Calculated properties

1. CsPbAs in R3m, (010) slab, 10.9 Å film: DFT-HSE06 mean distance to the closest neighbouring atom 3.001 Å, geometric slab thickness excluding atomic radii 10.18 Å, shortest interatomic distance d$_{min}$ 2.616 Å
2. Ba3Ca in P4/mmm, (110) surface, 6.8 Å film: DFT-r2SCAN mean distance to the closest neighbouring atom 3.988 Å, geometric slab thickness excluding atomic radii 3.664 Å, shortest interatomic distance d$_{min}$ 3.905 Å
3. Fe$_3$PtNi$_3$ in I4mm, (100) slab, 5.1 Å film: DFT-r2SCAN mean distance to the closest neighbouring atom 2.422 Å, shortest interatomic distance d$_{min}$ 2.350 Å
4. SrGeN$_2$ in I$\bar{4}$2d, (110) slab, 6.0 Å film: DFT-HSE06 mean distance to the closest neighbouring atom 1.997 Å, geometric slab thickness excluding atomic radii 4.774 Å, shortest interatomic distance d$_{min}$ 1.742 Å
5. MoCoGe in Pnma, (001) slab, 10.4 Å film: DFT-r2SCAN mean distance to the closest neighbouring atom 2.387 Å, geometric slab thickness excluding atomic radii 9.419 Å, shortest interatomic distance d$_{min}$ 2.277 Å
6. V4GaGeC2 in P-6m2, (11-20) surface, 4.4 Å film: DFT-r2SCAN mean distance to the closest neighbouring atom 2.086 Å, geometric slab thickness excluding atomic radii 2.950 Å, shortest interatomic distance d$_{min}$ 1.919 Å
7. Ni$_2$Sn$_3$ in R$\bar{3}$c, (10$\bar{1}$1) slab, 10.5 Å film: DFT-PBEsol mean distance to the closest neighbouring atom 2.513 Å, geometric slab thickness excluding atomic radii 8.129 Å, shortest interatomic distance d$_{min}$ 2.445 Å
8. Au$_2$Ag$_3$Zn$_6$, (001)-oriented slab, about 10 Å thick (on the ordered crystal's own axes), with Cu for the outermost Au: DFT-PBEsol mean distance to the closest neighbouring atom 2.499 Å, thickness d from the bottommost to the topmost atom 7.528 Å, shortest interatomic distance between a substituted site and the remainder of the film 2.363 Å
9. VTeSe4 in P-1, sheet, 1 layer: r2SCAN+D3(BJ) mean distance to the closest neighbouring atom 2.543 Å, thickness d from the bottommost to the topmost atom 3.928 Å, a-axis length 5.963 Å, cell length b 16.91 Å
10. PoGa$_2$Se$_4$ in I4/m, (100) slab, 11.3 Å film: DFT-r2SCAN mean distance to the closest neighbouring atom 2.465 Å, geometric slab thickness excluding atomic radii 10.41 Å, shortest interatomic distance d$_{min}$ 2.363 Å
11. RuRh$_2$Pt$_6$ in C2/m, (010) slab, 3.9 Å film: DFT-r2SCAN mean distance to the closest neighbouring atom 2.604 Å, geometric slab thickness excluding atomic radii 2.005 Å, shortest interatomic distance d$_{min}$ 2.542 Å
12. Li$_4$SrBi$_2$ in R$\bar{3}$m, (11$\bar{2}$0) slab, 9.5 Å film: DFT-HSE06 mean distance to the closest neighbouring atom 2.844 Å, geometric slab thickness excluding atomic radii 7.340 Å, shortest interatomic distance d$_{min}$ 2.658 Å
13. MgSc$_2$Au$_4$In in R$\bar{3}$m, (11$\bar{2}$0) slab, 7.0 Å film: DFT-r2SCAN mean distance to the closest neighbouring atom 2.809 Å, geometric slab thickness excluding atomic radii 5.148 Å, shortest interatomic distance d$_{min}$ 2.727 Å
14. BaAu$_2$GaSi in P4/nmm, (100) slab, 4.5 Å film: DFT-r2SCAN mean distance to the closest neighbouring atom 2.611 Å, geometric slab thickness excluding atomic radii 3.212 Å, shortest interatomic distance d$_{min}$ 2.407 Å
15. Mg2BiN in R-3m, (11-20) surface, 8.2 Å film: DFT-r2SCAN mean distance to the closest neighbouring atom 2.333 Å, geometric slab thickness excluding atomic radii 6.884 Å, shortest interatomic distance d$_{min}$ 1.992 Å
16. Pt$_3$Si in Pnma, (100) slab, 5.5 Å film: DFT-r2SCAN mean distance to the closest neighbouring atom 2.331 Å, geometric slab thickness excluding atomic radii 4.426 Å, shortest interatomic distance d$_{min}$ 2.274 Å
17. ullmannite-type IrSbSe, (001) slab, 12.4 Å film: DFT-HSE06 mean distance to the closest neighbouring atom 2.503 Å, geometric slab thickness excluding atomic radii 10.85 Å, shortest interatomic distance d$_{min}$ 2.366 Å
18. TiRhAs in F$\bar{4}$3m, (110) slab, 4.1 Å film: DFT-r2SCAN mean distance to the closest neighbouring atom 2.378 Å, geometric slab thickness excluding atomic radii 2.256 Å
19. monoclinic Mo₂SSeTe₂ in Cm, 2D slab, thickness 1 layer: HSE06+D3 mean distance to the closest neighbouring atom 2.508 Å, thickness d from the bottommost to the topmost atom 3.789 Å, a-axis length 3.339 Å, cell length b 5.745 Å
20. GaAl2N3, (010) film, about 14 Å thick ({110} on the underlying cubic axes), with In for the outermost Al: DFT-PBEsol mean distance to the closest neighbouring atom 1.890 Å, thickness d from the bottommost to the topmost atom 12.70 Å, shortest interatomic distance between a substituted site and the remainder of the film 2.037 Å
21. MoAlN$_2$ in P3m1, (11$\bar{2}$0) slab, 9.0 Å film: DFT-r2SCAN mean distance to the closest neighbouring atom 1.885 Å, geometric slab thickness excluding atomic radii 7.648 Å, shortest interatomic distance d$_{min}$ 1.809 Å
22. GaAl$_2$As$_3$ in P6$_3$mc, (10$\bar{1}$0) slab, 3.5 Å film: DFT-HSE06 mean distance to the closest neighbouring atom 2.398 Å, geometric slab thickness excluding atomic radii 1.810 Å, shortest interatomic distance d$_{min}$ 2.395 Å
23. HgTl, (110)-oriented slab, about 11 Å thick, with Mg for the outermost Hg: DFT-PBEsol mean distance to the closest neighbouring atom 3.150 Å, thickness d from the bottommost to the topmost atom 8.038 Å, shortest interatomic distance between a substituted site and the remainder of the film 3.130 Å
24. MnFe$_2$Ni in P3m1, (11$\bar{2}$0) slab, 6.1 Å film: DFT-r2SCAN (remark: doubtful: the cells may differ in a second way, such as a distortion that only some of them made, so their differences needn't come from the stated change) mean distance to the closest neighbouring atom 2.447 Å, geometric slab thickness excluding atomic radii 5.676 Å, shortest interatomic distance d$_{min}$ 2.370 Å